Calculated properties

compound & case & theory & remark & energy above the polar orthorhombic phase (Pca2_1) [meV per formula unit] \\
\hline
(Ge,Ce)-codoped Hf$_{0.5}$Zr$_{0.5}$O$_{2}$ in the non-polar Pbcn phase, with Ge on 3.12% and Ce on 3.12% of cation sites & fully relaxed Hf$_{15}$Zr$_{15}$GeCeO$_{64}$ supercell, one special quasi-random structure & PBEsol & not checked against measurements & 71.7 \\
P21/c ZrO$_{2}$ with 3.12% of the cations replaced by Ba and 6.25% by Ta & fully relaxed Zr$_{29}$Ta$_{2}$BaO$_{64}$ supercell, one special quasi-random structure & LDA & not checked against measurements & -32.3 \\
monoclinic (P21/c) Hf0.5Zr0.5O2 with Zn on 3.12% of the cation sites and W on 3.12% of the cation sites & stress-free, one quasi-random Hf15Zr15ZnWO64 cell & HSE06 on r2SCAN+rVV10 geometries & not checked against measurements & -60.3 \\
monoclinic (P21/c) HfO$_{2}$ with Y on 6.25% and Gd on 6.25% of cation sites and compensating vacancies on 3.12% of O sites & fully relaxed Hf$_{28}$Y$_{2}$Gd$_{2}$O$_{62}$ supercell, one special quasi-random structure & LDA & not checked against measurements & -21.0 \\
Sr,Ta co-doped antipolar orthorhombic Pbca HfO$_{2}$ with 3.12% Sr and 6.25% Ta on the cation sites & fully relaxed Hf$_{29}$Ta$_{2}$SrO$_{64}$ supercell, one special quasi-random structure & r2SCAN+rVV10 & not checked against measurements & -20.0 \\
tetragonal (P42/nmc) HfO2 with La on 12.5% of the cation sites, Si on 6.25% of the cation sites and compensating vacancies on 3.12% of the O sites & stress-free, one quasi-random Hf26La4Si2O62 cell & r2SCAN+rVV10 & this method missed its lab check; the tetragonal cell is distorted, and is tetragonal only on average & -46.6 \\
potassium-doped tetragonal HfO$_{2}$ (space group P42/nmc) with K on 6.25% of its cation sites and compensating vacancies on 4.69% of its O sites & fully relaxed Hf$_{30}$K$_{2}$O$_{61}$ supercell, one special quasi-random structure & r2SCAN+rVV10 & this method missed its lab check; the polar phase is strongly distorted; the tetragonal cell is distorted, and is tetragonal only on average & -53.9 \\
tetragonal Hf$_{0.5}$Zr$_{0.5}$O$_{2}$ (P42/nmc) doped with carbon on 3.12% of the anion sites, charge-balanced by oxygen vacancies on 3.12% of the O sites & fully relaxed Hf$_{16}$Zr$_{16}$C$_{2}$O$_{60}$ supercell, one special quasi-random structure & HSE06 on r2SCAN+rVV10 geometries & the same calculation in r2SCAN+rVV10 missed its lab check & 7.5 \\
magnesium-doped tetragonal Hf$_{0.25}$Zr$_{0.75}$O$_{2}$ (space group P42/nmc) with Mg on 3.12% of its cation sites and compensating vacancies on 1.56% of its O sites & fully relaxed Zr$_{24}$Hf$_{7}$MgO$_{63}$ supercell, one special quasi-random structure & LDA & the same calculation in r2SCAN+rVV10 missed its lab check & 9.7 \\
Al,H-codoped t-HfO$_{2}$ (P42/nmc) with 3.12% Al on the cation sublattice and 1.56% H on the anion sublattice & fully relaxed Hf$_{31}$AlO$_{63}$H supercell, one special quasi-random structure & PBEsol & the same calculation in r2SCAN+rVV10 missed its lab check; the tetragonal cell is distorted, and is tetragonal only on average & 52.6 \\
tetragonal (P42/nmc) Hf0.75Zr0.25O2 with Ti on 6.25% of the cation sites & stress-free, one quasi-random Hf23Zr7Ti2O64 cell & LDA & the same calculation in r2SCAN+rVV10 missed its lab check & 47.8 \\
P21/c HfO$_{2}$ with 9.38% of the cations replaced by Al and 9.38% by V & fully relaxed Hf$_{26}$Al$_{3}$V$_{3}$O$_{64}$ supercell, one special quasi-random structure & PBEsol & not checked against measurements & -60.7 \\
non-polar orthorhombic (Pbcn) HfO2 with Ba on 6.25% of the cation sites and Nb on 12.5% of the cation sites & stress-free, one quasi-random Hf26Nb4Ba2O64 cell & HSE06 on r2SCAN+rVV10 geometries & not checked against measurements & -66.0 \\
P21/c ZrO$_{2}$ with 6.25% of the cations replaced by Y and 6.25% by V & fully relaxed Zr$_{28}$Y$_{2}$V$_{2}$O$_{64}$ supercell, one special quasi-random structure & r2SCAN & not checked against measurements & -35.6 \\
antipolar orthorhombic (Pbca) HfO2 with C on 1.56% of the anion sites and compensating vacancies on 1.56% of the O sites & stress-free, Hf32CO62 cell & r2SCAN+rVV10 & not checked against measurements & -15.2 \\
Al,H-codoped t-Hf$_{0.5}$Zr$_{0.5}$O$_{2}$ (P42/nmc) with 6.25% Al on the cation sublattice and 3.12% H on the anion sublattice & fully relaxed Hf$_{15}$Zr$_{15}$Al$_{2}$O$_{62}$H$_{2}$ supercell, one special quasi-random structure & HSE06 on r2SCAN+rVV10 geometries & the same calculation in r2SCAN+rVV10 missed its lab check; the tetragonal cell is distorted, and is tetragonal only on average & 11.8 \\